DFT results

When substitutional technetium in cubic diamond (C) (charge 0, spin 1/2, about D2d symmetry, nucleus: C with 4 C at 1.54 to 1.56 Å, 2.96 Å from the atom with the most spin, mean of 8 alike) is calculated with PBEsol on HSE06 geometries, the A_iso(¹³C) is -0.96 MHz, the b(¹³C) (where A∥ = a + 2b) is 0.64 MHz and the net spin within the atom's Voronoi cell is 0.000 electrons. When Ti(CH3)Cl3* + H* → Ti(CH3)Cl2* + HCl* on Si-terminated C54-TiSi2(111) at a precoverage of 17.6 H/nm² (slab area 1.36 × 10⁻¹⁴ cm² per cell) is calculated with r2SCAN+rVV10//rev-vdW-DF2 (remark: the same calculation in rev-vdW-DF2 missed its lab check on clean surfaces' barriers; the layer has a lower arrangement that the search missed; the barrier may be far too high, as the path may not begin at the reactant's lowest pose; the surface itself rearranges; the layer rearranges into a higher form than its reference, and a lower one may exist; the search may have missed a lower arrangement of the layer; may include a further rebuilding of the surface), the transition-state energy relative to that on the clean surface, both referenced to the gas phase is 1.96 eV. We ran r2SCAN with HSE06 band edges on niobium on the gallium site in luzonite Ga3AlAs4 (chemically ordered alloy) and found that its lower limit of the stable charge states is 0.00 e. When a B atom (bonded to 3 H, and to O of the surface) of intact adsorbed BH3 on surface-hydroxylated m-HfO2(-111) (2.3 OH_t and 2.3 OH_br per nm²) (θ = 0.76 nm⁻²) is calculated with HSE06 ΔSCF on r2SCAN+rVV10 geometries (remark: not checked against measurements), the B 1s CLS relative to B coordinated to 3 H in an isolated BH3 molecule is -3.18 eV. When interstitial Ta in β-Si3N4 [P63/m] (net spin 0 μB at charge -1 and 1 μB at charge -2, in a metastable form at charge -1) is calculated with DFT-HSE06 (remark: one charge is never the lowest (negative U); a lower electronic state was found; the same atoms are lower as another defect), the (-/2-) defect level above the top of the valence band is 3.97 eV and the (-/2-) defect level below the bottom of the conduction band is 1.80 eV. When the reaction Cu(P(CH3)3)Cp(g) + 2 AlH3(N(CH3)3)(g) → CuAl(s) + AlCp(g) + 2 N(CH3)3(g) + P(CH3)3(g) + 3 H2(g) is calculated with RPBE//rev-vdW-DF2 (remark: this method missed its lab check, putting depositions too far uphill), the ΔE_elec of reaction is -0.48 eV, the reaction free energy at 200 °C with each gas at 1 bar is -2.97 eV, the reaction free energy at 300 °C with each gas at 1 bar is -3.45 eV and the reaction free energy at 400 °C with each gas at 1 bar is -3.92 eV. We ran DFT-r2SCAN on substitutional In on an Hf site near the amorphous HfO2/amorphous In3GaZn2O8 interface (5.7 Å from interface 1 into the amorphous HfO2 layer, 6 O neighbours, Fermi level at the valence-band maximum of amorphous In3GaZn2O8, elemental references tetragonal In and hcp Hf) (remark: one site in one model; not checked against measurements) and found that its formation energy of the defect with charge q = -1 is 7.39 eV. When aqueous [In(C10H13N2O8)(H2O)] (capped trigonal prismatic, singlet, ligand bound by 2 amine N and 4 carboxyl O, protonated at carboxyl O; ligand, in any protonation state: ethylenediaminetetraacetate) is calculated with B3LYP-D4/C-PCM with no outer waters, the bond distance d(O–H) for the H with the most positive atomic charge is 0.978 Å, the zero-point energy (ZPE) is 722.7 kJ mol⁻¹ and the coordination number of the In center is 7. We ran ωB97M-V/C-PCM//B3LYP-D4 on Ti–O bond cleavage in TiF3-OTi(OH)3 (a cluster model of TiO2) by HF2⁻ in aqueous solution (3 additional explicit water molecules, 1 M etchant, alternative to the lowest pathway found, incoming group binds to the metal first) (remark: this method missed its lab check; the metal has fewer neighbors than in many solids, so may react far more easily than its film; the metal may hold too few waters; ωB97M-V's barriers on metals are below measured ones; forms with a further bridge, which can be much lower, were left out) and found that its ΔG‡ at 25 °C (maximum rise in G from the reactants or any prior minimum) is 79.5 kJ mol⁻¹. We ran r2SCAN+rVV10 on a free-standing wurtzite (P6_3mc) ZnO(0001) slab with 6 cation layers (2×2 cell (36 Å²), adsorbed ion pairs at 4 per cell, Cl⁻ on the positive face, H⁺ on the negative face) (remark: not checked against measurements) and found that its ⟨d_bond⟩ in cation layer 1 from the P+ face is 2.097 Å, its ⟨d_bond⟩ in cation layer 2 from the P+ face is 1.971 Å, its ⟨d_bond⟩ in cation layer 3 from the P+ face is 1.971 Å, its ⟨d_bond⟩ in cation layer 4 from the P+ face is 1.971 Å, its ⟨d_bond⟩ in cation layer 5 from the P+ face is 1.972 Å and its ⟨d_bond⟩ in cation layer 6 from the P+ face is 2.015 Å. We ran DFT-r2SCAN on a complex of fluorine on the oxygen site and yttrium on the zirconium site in zircon (ZrSiO4) (defect charge of 0) (remark: such values missed their lab check, which had only other elements) and found that its initial-state Zr 3d BE shift vs. pristine bulk (one atom, 3.0 Å from defect center) is 0.22 eV. When iron on the boron site in cubic BN [F-43m, no. 216] (net spin moment: 0 μB for charge +1, 1 μB for charge 0, metastable defect configuration for charge 0) is calculated with HISS + one-dimensional multiphonon theory with HSE06 coupling (remark: a lower electronic state was found; other routes probably dominate; such values missed their lab check badly, and real capture can be far faster), the direct MPE hole capture cross section at 300 K (initial charge 0) is 3.8e-20 cm². We ran HISS on a complex of substitutional platinum and substitutional tellurium in Si (total spin moment of 1 μB in the +1 charge state and 0 μB in the 0 charge state) (remark: the spin is unsure; such values missed their lab check) and found that its vertical transition energy for radiative electron capture, initial charge state +1 is 0.45 eV, its Franck-Condon photoionization energy for electron release from charge 0 is 0.83 eV, its vertical luminescence energy for valence-band hole capture, initial defect charge 0 is 0.59 eV and its vertical photoionization energy for hole emission from charge state +1 is 0.97 eV. We ran r2SCAN with HSE06 band edges on interstitial Mg in wurtzite BeO [P63mc] (in the growth that favours it most, with chemical potentials relative to the elements of 0 eV for Mg) (remark: a lower state may be missing; not checked against measurements) and found that its E_f(q = +1, E_F = E_VBM) is 3.25 eV. We ran HSE06 on r2SCAN+rVV10 geometries on a vacuum-separated ZrO2 (100) slab containing 6 cation planes and constructed from the non-centrosymmetric orthorhombic structure (space group Pca2_1) (c is the polar axis, 3 O exchanged for 2 N, 1× per 26 Å² on each surface) (remark: not checked against measurements) and found that its magnitude of the vacuum-level step across the film is 0.00 eV. We ran RPBE on r2SCAN geometries on osmium diffusion by exchange with a vacancy in hexagonal TaN [P-6m2, no. 187] (substitutional on the Ta site, paired with V_Ta) (remark: not checked against measurements; activation energies built on it missed their lab check) and found that its migration energy in the (001) plane is 4.15 eV, its upper bound on the barrier to 3D long-range migration, E_m is 4.69 eV and its highest saddle-point energy for solute jumps, relative to the most stable solute–vacancy pair is 3.57 eV. When platinum on the aluminum site in AlN (defect conc. 1E20/cm3, q = +1, 2 unpaired e⁻, directional avg., excl. free-carrier scattering) is calculated with HSE06 (partly with r2SCAN force constants) + T-matrix and Boltzmann transport (remark: the same calculation in r2SCAN missed its lab check on dopants that give free carriers; the defect's scattering is probably a little low; leaves out scattering by the defect's spin or reorientation), the lattice thermal conductivity suppression (1 − κ_L/κ_L,0) at 300 K is 69 % and the thermal resistivity increment ΔW (300 K) is 6.7 m K/kW. When Ni at an Ta site in a-Ni50Ta50 (site-averaged) is calculated with PBEsol on r2SCAN geometries (remark: not checked against measurements; a learned potential made the glass; only 2 sites gave a value), the formation energy of the substitutional atom, bulk Ni and Ta references is -0.34 eV. When an ordered monolayer of the amine C8H19N (R-NH2 → RNH2*, R = octyl) on unmodified RuO2 (110) surface (molecular coverage 5.1 nm⁻², 2 per periodic cell) is calculated with r2SCAN+rVV10 on rev-vdW-DF2 geometries (remark: not checked against measurements; r2SCAN+rVV10's magnetism here may be an artefact), the work function Φ of the uncoated substrate is 5.61 eV. We ran rev-vdW-DF2 on O-precovered Ru(10-15) (8.9 O per nm²) with adsorbed NH2NH (slab area 1.35 × 10⁻¹⁴ cm² per cell) (remark: the layer rearranges into a higher form than its reference, and a lower one may exist; the search may have missed a lower arrangement of the layer) and found that its net Bader charge of the adsorbate is -0.10 e, its ΔΦ_ads is -0.45 eV and its top harmonic vibrational frequency of the adsorbed species is 3306 cm^-1. When substitutional N on the O site in amorphous Ga-Zn-O (Ga:Zn = 1:2) (site-averaged, Fermi level at the conduction band minimum (n-type limit), ½N2 and ½O2 references) is calculated with DD-PBE0 (remark: a learned potential made the glass; not checked against measurements, and a related check on crystals missed), the formation energy at charge +1 is 6.55 eV and the formation energy at charge -1 is 3.01 eV. We ran B3LYP-D4/C-PCM on the aqueous cleavage of the Ga-O bond of Ga(OH)2(H2O)-OIn(OH)2(H2O) (a cluster model of an oxide of In, Ga, Zn or Sn, such as IGZO or ITO) by oxalic acid (microsolvated by 3 extra waters, 1 mol/L etchant, metal binds the entering ligand first) (remark: this method missed its lab check; the metal has fewer neighbors than in many solids, so may react far more easily than its film; the metal may hold too few waters; ωB97M-V's barriers on metals are below measured ones; forms with a further bridge, which can be much lower, were left out) and found that its Gibbs free energy rise ΔG (25 °C, between the two barrier-defining points of ωB97M-V) is 55.0 kJ mol⁻¹. When SiI2N(CH3)2* → N(CH3)2* + SiI2* on Si-terminated Mo5Si3(110) is calculated with harmonic transition-state theory on r2SCAN+rVV10//rev-vdW-DF2 (remark: the same calculation in rev-vdW-DF2 missed its lab check on barriers), the log10 of the rate constant of the forward reaction in s⁻¹ at 200 °C is 8.1, the log10 of the rate constant of the forward reaction in s⁻¹ at 300 °C is 9.1, the log10 of the rate constant of the forward reaction in s⁻¹ at 400 °C is 9.8 and the lg(k_rev/s⁻¹) at 300 °C, site-normalised, unit coverages is 2.0. We ran PBE0-D3(BJ)/SMD//B3LYP-D4 on the oxidative attack of aqueous H2O2, accompanied by the F⁻ ion, on the Ge–Si bond of the SiGe model cluster GeH(OH)2-SiH3 (1 mol dm⁻³ preassociated etchant, 3 further water molecules treated explicitly, oxidation in more than one elementary step) (remark: this method missed its lab check; the change with temperature is unreliable; ωB97M-V's barriers for Ge and SiGe are far above those from measured etch rates) and found that its log₁₀(k_TST/s⁻¹) per bond (80 °C, [preassociated etchant] = 1 M) is 2.3.